| Crystal | Case | Method | Interatomic distance R(Mo-C) for the bond cleaved during the reaction [angstrom] | MBO(Mo–C) for the bond broken during the reaction | Interatomic distance R(Al-Cl) for the bond cleaved during the reaction [angstrom] | MBO(Al–Cl) for the bond broken during the reaction | Molybdenum–chlorine distance for the bond that the reaction forms [angstrom] | Mayer bond order (MBO) of the Mo–Cl bond created during the reaction |
|---|---|---|---|---|---|---|---|---|
| an intermediate of the gas-phase ligand exchange MoHCp(CO)3 + AlCl3 → MoHCl(CO)3 + AlCpCl2 | singlet, with both the old and the new bonds | ωB97X-D3(BJ) | 2.65 | 0.55 | 2.19 | 0.81 | 2.55 | 0.50 |